When Hg substituting for In in ScInO3 [R32] (1 in 8) is calculated with PBE, the total magnetization of the cell is 1 Bohr magnetons and the highest spin magnetic moment among all atomic sites is 0.128 Bohr magnetons.
We ran PBE on O-site N (N_{O}) in ordered Mg0.5Zn0.5O [R-3m] (sublattice concentration 1/14) and found that its total magnetization of the cell is 0.999 Bohr magnetons and its highest spin magnetic moment among all atomic sites is 0.330 Bohr magnetons.
When Te-site Cl (Cl_{Te}) in ordered MgS0.5Te0.5 [Cm] (ε_biaxial = +2.4%, strain plane (11-20) in the ordered-cell basis, doping level 1/8) is calculated with PBE (remark: doubtful: the moment doesn't fit the electron count, so bands are partly filled on this k-mesh), the total magnetization of the cell is 0.722 Bohr magnetons and the highest spin magnetic moment among all atomic sites is 0.028 Bohr magnetons.
When O-site F (F_{O}) in sodium copper oxide NaCuO2 [C2/m] (x_F = 8.33%) is calculated with PBE+U, the total magnetization of the cell is 1 Bohr magnetons and the highest spin magnetic moment among all atomic sites is 0.523 Bohr magnetons.
We ran PBEsol on Al-site Cd (Cd_{Al}) (site 1 of 2) in ordered AlTa0.5Nb0.5O4 [Cm] (sublattice concentration 1/6) and found that its total magnetization of the cell is 1 Bohr magnetons and its highest spin magnetic moment among all atomic sites is 0.279 Bohr magnetons.
When a neutral O vacancy (next to 2 Nb) in TaNbO5 [Pm] (28-atom cell) is calculated with LDA (remark: doubtful), the total magnetization of the cell is 0.373 Bohr magnetons and the highest spin magnetic moment among all atomic sites is 0.117 Bohr magnetons.
When W-site In (In_{W}) in a sheet of WSeTe (sublattice concentration 1/12) is calculated with vdW-DF-cx (remark: doubtful), the total magnetization of the cell is 0.995 Bohr magnetons.
When mercury on the scandium site (6-fold site) in ScGaO3 [Cm] (1 in every 6 substituted) is calculated with r2SCAN, the total magnetization of the cell is 1 Bohr magnetons and the highest spin magnetic moment among all atomic sites is 0.192 Bohr magnetons.